Calculations on initially bare Au(111), after adsorbing 3.4 F per nm² (0.87 nm² cell) with r²SCAN+rVV10 yield a mean Bader charge on adsorbed F coordinated to 3 Au at the fcc site of -0.64 e and an average d(F–Au) (added F at fcc site, bound to 3 Au) of 2.342 Å.
Calculations on bare Ru(10-10) following nitrogen adsorption, 2.2 × 10¹⁴ cm⁻² N added (surface unit cell of 0.92 nm²) with r²SCAN+rVV10 (remark: r2SCAN+rVV10's magnetism here may be an artefact) yield a ⟨q_Bader⟩, added N, CN_Ru = 3 of -0.89 e and a mean N-Ru bond distance for added N coordinated to 3 Ru of 1.927 Å.
With r²SCAN+rVV10, we obtain for fluorinated anatase TiO2(001) carrying 4.7 atop F per square nanometre, after uptake of 0.8 HF per square nanometre (surface unit cell of 1.28 nm²) (remark: a rebuilt layer, which a real surface needn't reach) a ⟨q_Bader⟩, added H, CN_O = 1 of 0.63 e and a mean H-O bond distance for added H coordinated to 1 O of 0.968 Å.
Calculations on O/4H-SiC(11-20) at 3.7 O per nm², starting from the bare surface (surface unit cell of 1.07 nm²) with r²SCAN+rVV10 (remark: a lower structure may exist; a rebuilt layer, which a real surface needn't reach) yield a ⟨q_Bader⟩, added O, CN_Si = 2 of -1.68 e and a mean O-Si bond distance for added O coordinated to 2 Si of 1.667 Å.